DFT results

Al4SbN3 [Cm] was studied in DFT-PBEsol (remark: doubtful: the cell and its end members may not have kept one structure), where its mixing enthalpy with respect to P63mc AlN and P63mc AlSb equals 450.1 meV per atom.